Calculated properties

Task: estimate the GGA-PBE result for Ba2CaWO6 (space group I4/m).
Answer: static dielectric constant ε_0 29.1

Task: estimate the GGA-PBE result for monoclinic YSc2InN4 (yttrium scandium indium nitride) (space group #10) (ε_[001] = +1%, uniaxial) (remark: doubtful).
Answer: static dielectric constant ε_0 60.4

Q: What does DFT-LDA give for K2Se (space group Fm-3m) (on the lattice of K2S)?
A: The static dielectric constant ε_0 is 5.1.

Q: What does GGA-PBE give for tetragonal PbCl2 (lead chloride) (space group #136)?
A: The static dielectric constant ε_0 is 21.4.
In the lab, PbCl2 (C23, Pnma) shows a static permittivity of 33.5 (at 5 MHz).

Q: What does GGA-PBEsol give for hexagonal La2O2S (space group #164) ((10-10) in-plane biaxial strain of +1.2%)?
A: The static dielectric constant ε_0 is 16.9.

Task: estimate the GGA-PBE result for tetragonal ordered Ga0.4Al0.6P (space group #119) (at 1.5 GPa).
Answer: static dielectric constant ε_0 11.2

Task: estimate the GGA-PBEsol result for alpha-LiAlO2 (space group #166) ((0001) in-plane biaxial strain of -2.4%).
Answer: static dielectric constant ε_0 10.0

Task: estimate the GGA-PBEsol result for orthorhombic Li5PS4Cl2 (space group #38).
Answer: static dielectric constant ε_0 10.7

Q: What does GGA-PBE give for tetragonal ordered Mg0.5Cd0.5Te (space group #115)?
A: The static dielectric constant ε_0 is 9.8.

Q: What does GGA-PBE give for tetragonal SnS2 (tin sulfide) (space group #122) (+2.4% (001) biaxial strain, out-of-plane dimension fixed)?
A: The static dielectric constant ε_0 is 8.5.
Experimentally, unstrained SnS2 (P-3m1) has a static permittivity of 17.8 (in the basal plane, infrared reflectivity).

Task: estimate the GGA-PBEsol result for tetragonal ordered Hf0.5Zr0.5O2 (space group #115).
Answer: static dielectric constant ε_0 55.3
In the lab, Hf0.5Zr0.5O2 (alloy) shows a static permittivity of 61 (10 nm film, 1 kHz, zero bias, oxygen-deficient (0.1 s ozone dose), mixed orthorhombic/tetragonal, small-signal capacitance).

Q: What does GGA-PBE give for zinc-blende CdS (remark: doubtful)?
A: The static dielectric constant ε_0 is 10.4.
Measurements on CdS (wurtzite, P63mc) find a static permittivity of 8.7 (298 K, clamped).